DFT results

compound  symmetry  system  method  remark  result
gaseous SEt  -  -  ωB97M-V//PBE0-D3(BJ)  -  ground-state spin multiplicity 2
step in which adsorbed CH$_{3}$CH$_{2}$OH and adsorbed I react to give adsorbed CH$_{3}$CH$_{2}$O and adsorbed HI on Mo(110)  -  -  harmonic transition-state theory on r2SCAN+rVV10//rev-vdW-DF2  the same calculation in rev-vdW-DF2 missed its lab check on barriers  log10 of the forward rate constant in s⁻¹ (200 °C, per site at unit coverages) 0.2; log10 of the forward rate constant in s⁻¹ (300 °C, per site at unit coverages) 2.3; log10 of the forward rate constant in s⁻¹ (400 °C, per site at unit coverages) 3.9; log10 of the backward rate constant in s⁻¹ (300 °C, per site at unit coverages) 9.4
Sn–O hydrolysis (cluster: Sn(OH)$_{2}$F-OSn(OH)$_{3}$, model for: SnO$_{2}$, reagent and solvent: water)  -  hydrolysis in pure water, 3 additional explicit water molecules  ωB97M-V/SMD//B3LYP-D4  this method missed its lab check; the change with temperature is unreliable; the metal has fewer neighbors than in many solids, so may react far more easily than its film; the metal may hold too few waters; ωB97M-V's barriers on metals are below measured ones; forms with a further bridge, which can be much lower, were left out  Gibbs energy barrier at 80 °C (largest rise from the reactants or any minimum reached first) 45.1 kJ/mol; log10 of the Eyring rate per bond in s⁻¹ (80 °C, in pure water) 6.2; Gibbs energy barrier at 160 °C (largest rise from the reactants or any minimum reached first) 46.3 kJ/mol; log10 of the Eyring rate per bond in s⁻¹ (160 °C, in pure water) 7.4
amorphous SiO$_{2}$ with 4.1 OH per 100 Å² of surface  -  (benzene)(1,3-cyclohexadiene)ruthenium adsorbed, A = 1.45 nm², P = 10 Pa  transition-state theory on rev-vdW-DF2//r2SCAN+rVV10  not checked against measurements; one patch of a glass that a learned potential made; the slab has a lower form  log10 of the equilibrium fractional coverage by the intact molecule, ignoring reactions (250 °C) -5.7
Si  -  B interstitial defect, most stable configuration on the diffusion path  HSE06  the same calculation in r2SCAN missed its lab check  lowest principal value of the elastic dipole (positive if it expands the crystal) (charge -1, Fermi level at the valence band top) -6.9 eV; middle principal value of the elastic dipole (positive if it expands the crystal) (charge -1, Fermi level at the valence band top) -6.6 eV; highest principal value of the elastic dipole (positive if it expands the crystal) (charge -1, Fermi level at the valence band top) 15.5 eV
vacant O site in amorphous In$_{2}$O$_{3}$  -  mean over samples, E$_{F}$ = E$_{c}$, versus ½O$_{2}$  r²SCAN  a learned potential made the glass; not checked against measurements  lowest formation energy plus long-range migration barrier (charge +2) 2.12 eV
low-density amorphous InGaZnO$_{4}$ (5.53 g/cm³)  -  O atom (bonded to 3 In and 1 Zn; 3.21 Å from the defect) at an O vacancy holding one H (charge -1; as H on metal; the missing O was bonded to 3 In and 1 Ga; nearest metals Zn at 1.4 Å, In at 1.8 Å, In at 2.3 Å, Ga at 3.0 Å and Ga at 3.5 Å)  r²SCAN  not checked against measurements; a learned potential made the glass; metals trap two of the electrons, and in HSE06 such forms are almost never as stable as charge +1; includes a lasting rearrangement of the glass; without the cell's charged background, about 0.2 eV higher per unit of positive charge; with the core hole its sign may differ  initial-state O 1s binding-energy shift (relative to its element's mean in the defect-free film) -0.35 eV; initial-state O 1s binding-energy shift (relative to the same atom without the defect) -0.01 eV
step in which adsorbed CH$_{2}$CHCHCH$_{2}$ and adsorbed O react to give adsorbed CH$_{2}$CHCHCH and adsorbed OH on Ru(0001)  -  -  RPBE//rev-vdW-DF2  not checked against measurements  reaction energy (each species adsorbed separately) 0.39 eV
CsCl-type NiAl(110) / CsCl-type RuAl(110) junction  -  bottom-to-top order, ≤2.1% strain, close-packed directions aligned  r2SCAN + Landauer transport  this method missed its lab check on sharp joins of pure metals; an idealized interface; it has moments that may be an artifact  specific resistance 1.36 fΩ m²; mean electron reflection probability (incident from the lower NiAl) 55.4 %; mean electron reflection probability (incident from the upper RuAl) 66.9 %; Landauer conductance per area 0.4493 ×10¹⁵ S/m²
vacancy-compensated Gd-doped Hf$_{0.5}$Zr$_{0.5}$O$_{2}$ (monoclinic, P21/c) with 12.5% Gd on cation sites and 3.12% vacancies on O sites  -  in-plane lattice fixed to the polar phase's (001) plane at 0% biaxial strain, most stable orientation of this phase, one Hf$_{14}$Zr$_{14}$Gd$_{4}$O$_{62}$ special quasirandom structure  r²SCAN  not checked against measurements  mean static permittivity (at fixed strain) 18.7; static permittivity normal to the film (at fixed strain, with its long axis along the film's normal and its twofold axis in the film's plane) 16.3; mean optical permittivity 4.60; lowest principal static permittivity (at fixed strain) 16.1; middle principal static permittivity (at fixed strain) 19.8; highest principal static permittivity (at fixed strain) 20.4
solid Al2(C8H15N2)2(Me)4 (C8H15N2 has SMILES CC(C)(C)N=C1CCC[N-]1)  -  4 formula units per primitive cell of the P21/c molecular crystal  rev-vdW-DF2  -  density 1.148 g/cm³; lattice constant along the unique axis 17.794 Å
wurtzite AlN with Zn on 4.17% of the cation sites and V on 2.08% of the cation sites  -  stress-free, one quasi-random Al45Zn2VN48 cell, uniform polarization reversal through the layered hexagonal structure  r²SCAN  the same calculation in r2SCAN+rVV10 missed its lab check; real films switch at far lower fields  intrinsic coercive field from the path's steepest slope (forward) 30.3 MV/cm; intrinsic coercive field from the path's steepest slope (backward) 30.4 MV/cm
HF-modified α-Al$_{2}$O$_{3}$(0001) (15.3 molecules/nm² adsorbed on the bare surface)  -  removal of one surface atom as H2O(g), 1.37 nm² surface cell  HSE06//r2SCAN+rVV10  not checked against measurements; a rebuilt layer, which a real surface needn't reach; an upper bound  removal energy (at the easiest site found, with any ligands taken from the surface) 2.24 eV
scission of the Si-N bond of SiF$_{3}$-NHSiH$_{3}$ (a Si3N4 model cluster) by HF$_{2}$⁻ in aqueous solution  -  no further explicit waters, etchant at 1 mol/L, associative path  ωB97M-V/SMD//B3LYP-D4  this method missed its lab check; no saddle was found, so a constrained structure stands in for it; with so few waters the separated reactants lie too high, so the etchant seems too reactive  Gibbs energy of the third transition state relative to the separated reactants (Si-N breaks, 25 °C) -70.1 kJ/mol
unsupported defect-free monolayer hexagonal BN carrying a single argon atom  -  -  transition-state theory on r2SCAN+rVV10  not checked against measurements; bonds of the sheet break open; rough, by a factor of ten or more; no tunnelling  log10 of the rate of crossing the barrier through the sheet in s⁻¹ (per opening, from the gas at 1 bar, 25 °C) -223.0; log10 of the prefactor for crossing the barrier through the sheet in s⁻¹ (per opening, from the gas at 1 bar, 25 °C) 5.3; log10 of the rate of crossing the barrier through the sheet in s⁻¹ (per opening, from the gas at 1 bar, 400 °C) -95.6; log10 of the prefactor for crossing the barrier through the sheet in s⁻¹ (per opening, from the gas at 1 bar, 400 °C) 5.6
amorphous In-Ga mixed oxide with a molar In-to-Ga ratio of 1:2  -  Ga atom (bonded to 5 O; 2.49 Å from the defect) at interstitial H (charge +1; as a hydroxyl; nearest metals Ga at 2.5 Å, Ga at 2.6 Å, In at 2.7 Å, Ga at 2.7 Å and In at 2.9 Å)  HSE06 on r2SCAN geometries  such values missed their lab check; a learned potential made the glass; includes a lasting rearrangement of the glass  quadrupole coupling C_Q of ⁷¹Ga 19.3 MHz
amorphous HfO2 with 6.7 OH per nm²  -  HfCl4 adsorbed on a full inhibitor layer of butylphosphonic acid (bound by BuPO3H2 + OH* → PC4H10O3* + H2O; 3.3 per nm²), 1.19 nm² cell  HSE06-D3(BJ)//r2SCAN+rVV10  not checked against measurements; it binds more strongly between the inhibitors; one patch of a glass that a learned potential made  molecular adsorption energy (negative if bound) -1.36 eV
wurtzite ZnO  P63mc  Co migration by the interstitial mechanism, path: the lowest for long-range travel within one plane, charge +2  DD-r2SCAN  a rival form or path lies close; the supercell may bias an open shell's anisotropy; not checked against measurements  slope of the migration barrier with tensile biaxial strain in the (001) plane -9 meV/%; slope of the migration barrier with tensile strain under uniaxial stress along [100] (minimum over orientations) -21 meV/%; slope of the migration barrier with tensile strain under uniaxial stress along [100] (maximum over orientations) 14 meV/%
gas-phase reaction AuMe(thf) → AuMe + THF  -  thf: tetrahydrofuran  a collision-limit estimate on PBE0-D3(BJ)  not checked against measurements  log10 of an upper bound on the high-pressure rate constant in s⁻¹ (200 °C) 8.7; log10 of an upper bound on the high-pressure rate constant in s⁻¹ (300 °C) 10.3; log10 of an upper bound on the high-pressure rate constant in s⁻¹ (400 °C) 11.3
dissociative (e,2e) ionization of gas-phase Fe(PF$_{3}$) to Fe⁺ and neutral PF$_{3}$  -  -  B2GP-PLYP-D3(BJ)//ωB97X-D3(BJ)  not checked against measurements; a ground state's spin is unsure  thermochemical threshold energy at 0 K 7.89 eV
Ni(OH)$_{2}$⁺ → Ni(OH)⁺ + OH (gas phase)  -  -  ωB97M-V//ωB97X-D3(BJ)  not checked against measurements  dissociation energy at 0 K 2.13 eV
Cl_ad on the Si-terminated tetragonal WSi$_{2}$(112) slab already carrying Si adatoms at an areal density of 14.5 nm⁻²  -  surface cell area 1.24 nm²  rev-vdW-DF2  this method missed its lab check on clean surfaces; the surface itself rearranges; the search may have missed a lower arrangement of the layer  adsorption energy (negative if bound) -3.84 eV; change in adsorption energy from the clean surface (positive if weaker) -0.02 eV
amorphous indium gallium zinc oxide with an atomic ratio of In:Ga:Zn = 1:3:2  -  O atom (bonded to 3 Ga and 1 Zn at 1.88 to 2.22 Å), quenched sample no. 2, free of defects  r2SCAN with semicore states  such values missed their lab check; a learned potential made the glass  quadrupole coupling C_Q of ¹⁷O -2.97 MHz
cerium-doped wurtzite Zn$_{0.67}$Mg$_{0.33}$O (2.08% of the cation sites) with 2.08% compensating cation vacancies  -  stress-free, Zn$_{30}$Mg$_{16}$CeO$_{48}$ SQS supercell, one configuration  PBEsol  not checked against measurements  lattice constant a 3.243 Å; lattice constant c 5.204 Å
a Si dangling bond (backed by two Ge and one Si) near the interface of HfO2/SiO2 on Si0.75Ge0.25(001) strained to Si  -  0.6 Å into the Si0.75Ge0.25 from interface 4, the lower (001) face of Si0.75Ge0.25 against SiO2, total charge +1, reaction: Si-H → bare Si + H in a nearby bond  r²SCAN  one path at one site in one model; the same calculation in HSE06 missed its lab check  energy of the transition state relative to the neutral passivated site alone and a hole at the valence edge of Si0.75Ge0.25 2.72 eV; energy of the final state relative to the neutral passivated site alone and a hole at the valence edge of Si0.75Ge0.25 1.99 eV
gas-phase reaction Al(CH3CH(CH2)CH3)2(acac) → AlH(CH3CH(CH2)CH3)(acac) + CH3C(CH2)CH3  -  acac: acetylacetonate  rev-vdW-DF2//PBE0-D3(BJ)  the same calculation in ωB97M-V missed its lab check  reaction enthalpy at 298 K 93.8 kJ/mol
SiO$_{2}$-covered Si(001) (model #2)  -  Si atom (bonded to 1 H at 1.50 Å, 2 O at 1.64 Å and 1 Si at 2.28 Å; bonded to the added H; 0.4 Å into the amorphous SiO2 from the interface) at interstitial H (charge 0; spin moment 1 μB; 0.1 Å into the Si from the interface) in a stack  PBEsol ΔSCF on HSE06 geometries  atoms' shifts narrowly missed their lab check; one small model of the interface; the frozen core made Si's shifts 12% too large in test molecules  initial-state part of the Si 2p shift (relative to the same atom without the defect) -0.33 eV; final-state (screening) part of the Si 2p shift (relative to the same atom without the defect) 0.21 eV
gaseous RuI2(CO)2  -  name: dicarbonyldiiodoruthenium  ωB97M-V//ωB97X-D3(BJ)  -  I 5p share of the extra electron's orbital in the relaxed anion 65 %; Ru 4d share of the extra electron's orbital in the relaxed anion 30 %; root-mean-square radius of the extra electron's orbital in the relaxed anion 2.4 Å
interstitial O in amorphous Ga-Zn oxide (Ga:Zn = 5:1)  -  charge 0, as a peroxide ion, with O bonded to Ga at 1.90 Å, Ga at 2.23 Å, Zn at 2.36 Å, and O bonded to Ga at 1.96 Å, Ga at 2.08 Å  r²SCAN  a learned potential made the glass  O-O bond length 1.469 Å; highest harmonic wavenumber of the defect's atoms, with the host held 924 cm-1; mean Bader charge of that O -0.70 e
a-Si$_{3}$N$_{4}$ with 4.3 NH$_{2}$ sites and 4.3 NH sites per nm² of surface  -  surface N atom (bonded to 2 H and Si, and to Mo of the adsorbate; donating 2 H bonds to N; 0.7 Å below the adsorbate-free surface's top heavy atom) beside intact adsorbed Mo(NMe2)4, surface coverage 0.86 nm⁻²  PBEsol ΔSCF on r2SCAN+rVV10 geometries  its lab check passed, but had no case like this; one small patch, and a learned potential made the glass; the surface is metastable, as it has a lower form; partly dissociated, with a bond stretched by over 18%; a bond of the surface opens  core-level N 1s binding energy (from the vacuum level of the adsorbate-free surface, calibrated to one measured line) 402.61 eV; core-level N 1s binding-energy shift (relative to the substrate's own line) 1.44 eV
amorphous indium gallium zinc oxide with an atomic ratio of In:Ga:Zn = 1:2:1  -  Zn atom (bonded to 4 O; 3.98 Å from the defect) at an O vacancy (charge 0; the missing O was bonded to 3 In; nearest metals In at 1.8 Å, In at 2.0 Å, In at 2.6 Å, Ga at 3.4 Å and Ga at 4.0 Å)  r²SCAN  such values missed their lab check; a learned potential made the glass; includes a lasting rearrangement of the glass  quadrupole coupling C_Q of ⁶⁷Zn -24.4 MHz; field-gradient asymmetry η 0.33
cluster of 3 Sb atoms on a WS$_{2}$ monolayer  -  most stable three-dimensional or standing geometry  r2SCAN+rVV10  the heaped form may be barely stable, or a saddle  shortest Sb-Sb distance within the cluster 2.63 Å; shortest distance to a surface S atom 2.59 Å; net Bader charge on the cluster 0.17 e; net Hirshfeld spin moment on the cluster 0.8 μB; adhesion energy against the free cluster frozen in this shape (positive if bound) 0.55 eV